First-principles data

Calculations on a •Si≡C_3 centre near the polar-face 4H-SiC/SiO2 interface (0.8 Å into the 4H-SiC from interface 1, the Si face, (0001), of 4H-SiC against SiO2, total charge -1, reaction: Si-H → bare Si + H in a nearby bond) with DFT-r2SCAN (remark: one path at one site in one model; the same calculation in HSE06 missed its lab check) yield an energy of the final state relative to the neutral passivated site alone and an electron at the conduction edge of 4H-SiC of 3.72 eV.